Computed values

parallel GaSe bilayer along the AbbA BccB → AbbA CaaC sliding path, with -4% biaxial strain applied, stacking notation starts at the bottom, capitals mark anions
functional: LDA
remark: not checked against measurements
shear domain wall energy (Frenkel-Kontorova model): 0.664 eV/nm
Frenkel-Kontorova tensile soliton energy: 1.122 eV/nm
tensile domain-wall width w from the Frenkel-Kontorova (FK) model: 8.36 nm

antiparallel MgBr₂ bilayer undergoing an interlayer translation from the AbC AcB to the AbC BaC registry, anion positions in capital letters, lowest atomic plane first
functional: optB86b-vdW
remark: not checked against measurements; sensitive to the choice of valence shells
shear domain wall energy (Frenkel-Kontorova model): 0.411 eV/nm
Frenkel-Kontorova tensile soliton energy: 0.670 eV/nm
tensile domain-wall width w from the Frenkel-Kontorova (FK) model: 5.69 nm

bilayer of α-In₂Se₃-type Al₂Te₃ (fourfold side up) on α-In₂Se₃-type Al₂Te₃ (fourfold side down) sliding from AbBcA BaCcB to AbBcA CbAaC stacking, anion positions in capital letters, lowest atomic plane first
functional: optB86b-vdW
remark: not checked against measurements; sensitive to the choice of valence shells
shear domain wall energy (Frenkel-Kontorova model): 0.746 eV/nm
Frenkel-Kontorova tensile soliton energy: 1.302 eV/nm
tensile domain-wall width w from the Frenkel-Kontorova (FK) model: 6.70 nm

antiparallel GeI₂ bilayer undergoing an interlayer translation from the AbC AcB to the AbC BaC registry, anion positions in capital letters, lowest atomic plane first
functional: rev-vdW-DF2
remark: not checked against measurements; sensitive to the choice of valence shells
shear domain wall energy (Frenkel-Kontorova model): 0.424 eV/nm
Frenkel-Kontorova tensile soliton energy: 0.689 eV/nm
tensile domain-wall width w from the Frenkel-Kontorova (FK) model: 4.70 nm

bilayer of ZrSSe (S-Zr-Se from the bottom) on ZrSSe (Se-Zr-S from the bottom) sliding from AcB CaB to AcB AbC stacking, anion positions in capital letters, lowest atomic plane first
functional: LDA
remark: not checked against measurements
shear domain wall energy (Frenkel-Kontorova model): 0.568 eV/nm
Frenkel-Kontorova tensile soliton energy: 0.899 eV/nm
tensile domain-wall width w from the Frenkel-Kontorova (FK) model: 7.73 nm

bilayer of WSSe (S-W-Se from the bottom) on WSSe (Se-W-S from the bottom) sliding from AbA BcB to AbA CaC stacking, P_⊥ = 8 GPa, sites bottom → top, anions uppercase
functional: LDA
remark: not checked against measurements
shear domain wall energy (Frenkel-Kontorova model): 2.053 eV/nm
Frenkel-Kontorova tensile soliton energy: 3.222 eV/nm
tensile domain-wall width w from the Frenkel-Kontorova (FK) model: 3.17 nm